Computed values

At the PET-OMAD-S+D3(BJ) (machine-learned potential) level, AlGeS$_{3}$ (#162) (in the InGeS$_{3}$ lattice) (remark: doubtful: a control may not isolate what it is meant to, or may not be quite as described) shows a bulk modulus of 25 GPa. According to r²SCAN, MnTiW$_{2}$ (#129) ((001)-plane biaxial strain: +2.4%) has a density of states within about 0.2 eV of the Fermi level of 0.529 states/eV per atom, an energy relative to the unstrained cell of 23.08 meV/atom and a mean in-plane stress, positive in tension of 10.43 GPa. According to r2SCAN+D3(BJ), bismuth selenide iodide (#11) has a mean electron mass of 0.25 m_e. At the r²SCAN level, Rb4NaLiB2P4 (Cm) shows a mean electron mass of 0.67 m_e.